[r2SCAN+rVV10//rev-vdW-DF2] an adlayer of CO on Al-terminated γ-TiAl(110), 1.37 nm² cell (remark: not checked against measurements; the slab's lower magnetic state isn't used): average binding energy per adsorbate at 10.2 per nm², with negative meaning bound = -1.25 eV, average binding energy per adsorbate at 13.1 per nm², with negative meaning bound = -1.09 eV, average binding energy per adsorbate at 16.1 per nm², with negative meaning bound = -0.97 eV, average binding energy per adsorbate at 17.5 per nm², with negative meaning bound = -0.92 eV
[optB88-vdW//rev-vdW-DF2] adlayer of cymene on Ru(0001), 1.59 nm² cell, cymene: p-cymene (remark: not checked against measurements; a forced packing, past saturation): average binding energy per adsorbate at 2.5 per nm², with negative meaning bound = -1.23 eV
[rev-vdW-DF2] Zn adatom overlayer on Rh(111), 1.01 nm² cell (remark: not checked against measurements; at best metastable in rev-vdW-DF2; lies above a mixture of thinner and denser layers in rev-vdW-DF2): average binding energy per adsorbate at 17.9 per nm², with negative meaning bound = -1.65 eV
[optB88-vdW//rev-vdW-DF2] C2H4 adlayer on Si-terminated MnP-type RhSi(011) (b < a < c), 1.58 nm² cell (remark: not checked against measurements; a forced packing, past saturation): average binding energy per adsorbate at 6.3 per nm², with negative meaning bound = -0.66 eV, average binding energy per adsorbate at 7.6 per nm², with negative meaning bound = 0.31 eV
[RPBE//rev-vdW-DF2] layer of adsorbed N(CH3)3 on aluminum-terminated RuAl (100), 1.07 nm² cell (remark: not checked against measurements): average binding energy per adsorbate at 0.9 per nm², with negative meaning bound = -0.18 eV, average binding energy per adsorbate at 1.9 per nm², with negative meaning bound = -0.08 eV, average binding energy per adsorbate at 2.8 per nm², with negative meaning bound = 0.00 eV
[r2SCAN+rVV10//rev-vdW-DF2] (110) facet of CoSi2, Co/Si-terminated, with adsorbed CH3, 1.21 nm² cell (remark: not checked against measurements; the surface itself rearranges; at best metastable in rev-vdW-DF2; a forced packing, past saturation): average binding energy per adsorbate at 14.0 per nm², with negative meaning bound = -1.09 eV
[r2SCAN+rVV10//rev-vdW-DF2] layer of adsorbed CH3 on aluminum-terminated Al3Ta (110), 1.4 nm² cell (remark: not checked against measurements): average binding energy per adsorbate at 0.7 per nm², with negative meaning bound = -1.94 eV, average binding energy per adsorbate at 2.9 per nm², with negative meaning bound = -1.86 eV, average binding energy per adsorbate at 4.3 per nm², with negative meaning bound = -1.82 eV, average binding energy per adsorbate at 5.7 per nm², with negative meaning bound = -1.77 eV, average binding energy per adsorbate at 7.2 per nm², with negative meaning bound = -1.72 eV, average binding energy per adsorbate at 8.6 per nm², with negative meaning bound = -1.65 eV
[rev-vdW-DF2] adsorbed AlF on the (211) surface of iridium, 1.09 nm² cell (remark: not checked against measurements): average binding energy per adsorbate at 0.9 per nm², with negative meaning bound = -4.07 eV, average binding energy per adsorbate at 5.5 per nm², with negative meaning bound = -4.21 eV, average binding energy per adsorbate at 6.4 per nm², with negative meaning bound = -4.08 eV, average binding energy per adsorbate at 11.0 per nm², with negative meaning bound = -3.86 eV, average binding energy per adsorbate at 11.9 per nm², with negative meaning bound = -3.73 eV, average binding energy per adsorbate at 12.8 per nm², with negative meaning bound = -3.61 eV
[rev-vdW-DF2] adlayer of vtms on Al-terminated θ-CuAl2(001), 1.46 nm² cell, vtms: vinyltrimethylsilane, SiC5H12 (remark: not checked against measurements; a forced packing, past saturation): average binding energy per adsorbate at 4.8 per nm², with negative meaning bound = 0.57 eV
[rev-vdW-DF2] (100) facet of CoSi, Co/Si-terminated, with adsorbed CO, 1.17 nm² cell (remark: not checked against measurements): average binding energy per adsorbate at 0.9 per nm², with negative meaning bound = -2.08 eV, average binding energy per adsorbate at 3.4 per nm², with negative meaning bound = -2.09 eV, average binding energy per adsorbate at 5.1 per nm², with negative meaning bound = -2.09 eV, average binding energy per adsorbate at 6.0 per nm², with negative meaning bound = -1.89 eV, average binding energy per adsorbate at 8.5 per nm², with negative meaning bound = -1.47 eV, average binding energy per adsorbate at 10.2 per nm², with negative meaning bound = -1.29 eV
[RPBE//rev-vdW-DF2] layer of surface-bound NO on (131)-oriented C54-TiSi2 with silicon–titanium termination (unit cell with a < b < c), 1.11 nm² cell (remark: not checked against measurements; lies above a mixture of thinner and denser layers in rev-vdW-DF2): average binding energy per adsorbate at 4.5 per nm², with negative meaning bound = -2.25 eV
[r2SCAN+rVV10//rev-vdW-DF2] adsorbed NO on the (111) surface of molybdenum, 1.2 nm² cell (remark: at best metastable in rev-vdW-DF2): average binding energy per adsorbate at 6.7 per nm², with negative meaning bound = -3.60 eV
[r2SCAN+rVV10//rev-vdW-DF2] layer of adsorbed C6H6 on silicon-terminated Mo3Si (110), 1.35 nm² cell (remark: not checked against measurements): average binding energy per adsorbate at 0.7 per nm², with negative meaning bound = -0.58 eV, average binding energy per adsorbate at 1.5 per nm², with negative meaning bound = -0.58 eV, average binding energy per adsorbate at 2.2 per nm², with negative meaning bound = -0.59 eV, average binding energy per adsorbate at 3.0 per nm², with negative meaning bound = -0.59 eV
[r2SCAN+rVV10//rev-vdW-DF2] layer of adsorbed CO on silicon-terminated Mo5Si3 (110), 1.01 nm² cell (remark: not checked against measurements): average binding energy per adsorbate at 11.9 per nm², with negative meaning bound = -0.95 eV
[optB88-vdW//rev-vdW-DF2] NO adlayer on the Si-terminated (10-11) surface of hexagonal MoSi2, 1.07 nm² cell (remark: not checked against measurements; at best metastable in rev-vdW-DF2): average binding energy per adsorbate at 0.9 per nm², with negative meaning bound = -2.54 eV
[optB88-vdW//rev-vdW-DF2] (110) facet of IrAl, Al/Ir-terminated, with adsorbed AlCl, 1.02 nm² cell (remark: not checked against measurements; the surface itself rearranges): average binding energy per adsorbate at 9.8 per nm², with negative meaning bound = -2.62 eV
[rev-vdW-DF2] adsorbed CH3 on the (111) surface of platinum, 1.29 nm² cell: average binding energy per adsorbate at 0.8 per nm², with negative meaning bound = -2.28 eV, average binding energy per adsorbate at 3.1 per nm², with negative meaning bound = -2.26 eV, average binding energy per adsorbate at 4.7 per nm², with negative meaning bound = -2.24 eV, average binding energy per adsorbate at 6.2 per nm², with negative meaning bound = -2.20 eV, average binding energy per adsorbate at 7.8 per nm², with negative meaning bound = -2.11 eV, average binding energy per adsorbate at 9.3 per nm², with negative meaning bound = -1.97 eV
[r2SCAN+rVV10//rev-vdW-DF2] adsorbed C6H6 on the (110) surface of tungsten, 1.78 nm² cell (remark: not checked against measurements): average binding energy per adsorbate at 0.6 per nm², with negative meaning bound = -2.95 eV, average binding energy per adsorbate at 1.1 per nm², with negative meaning bound = -2.92 eV, average binding energy per adsorbate at 1.7 per nm², with negative meaning bound = -2.86 eV, average binding energy per adsorbate at 2.2 per nm², with negative meaning bound = -2.82 eV, average binding energy per adsorbate at 2.8 per nm², with negative meaning bound = -2.33 eV
[r2SCAN+rVV10//rev-vdW-DF2] an adlayer of tmeda on Si-terminated NiSi2(111), 1.54 nm² cell, tmeda: tetramethylethylenediamine (remark: not checked against measurements; lies above a mixture of thinner and denser layers in rev-vdW-DF2): average binding energy per adsorbate at 2.0 per nm², with negative meaning bound = -1.31 eV